- K4Tl3Pd6Se12I (R3): HSE06 magnetic moment per atom 0.0 μ_B/atom
- CoSO₄ (Cmcm, orthorhombic): r²SCAN+U magnetic moment per atom 0.0 μ_B/atom
- Dy2Ge6Se9 (R-3m): r²SCAN+rVV10 (remark: 4f moments left out) magnetic moment per atom 0.0 μ_B/atom
- Mo3Si2 (P4/mbm): r2SCAN magnetic moment per atom 0.0 μ_B/atom
- Ti₂O₃ (C2/m, monoclinic): r2SCAN magnetic moment per atom 0.0 μ_B/atom
- CaO₂ (I4₁/acd, tetragonal): r²SCAN+rVV10 magnetic moment per atom 0.0 μ_B/atom
- SnGa₂LiSb (R3m, rhombohedral): r²SCAN+rVV10 magnetic moment per atom 0.0 μ_B/atom
- Nb₂Ti (I4/mmm, tetragonal): r2SCAN magnetic moment per atom 0.0 μ_B/atom
- MgSb2I2 (R-3m): r²SCAN+rVV10 magnetic moment per atom 0.0 μ_B/atom
- CaFeSbO5 (C2/c): r²SCAN+U magnetic moment per atom 0.0 μ_B/atom
- Hf₅N₄ (I4/m, tetragonal): r2SCAN (remark: the magnetic order is undecided) magnetic moment per atom 0.0 μ_B/atom
- AlWC₂ (P6₃/mmc, hexagonal): r2SCAN magnetic moment per atom 0.0 μ_B/atom
- zircon-type VBiO₄: r²SCAN+D4 magnetic moment per atom 0.0 μ_B/atom
- AuCu3-type Sn₃Th: r2SCAN magnetic moment per atom 0.0 μ_B/atom
- BeLi₂SiS₄ (I4̄, tetragonal): HSE06 magnetic moment per atom 0.0 μ_B/atom
- HgCu₂O₂ (P4₁2₁2, tetragonal): r²SCAN+U magnetic moment per atom 0.0 μ_B/atom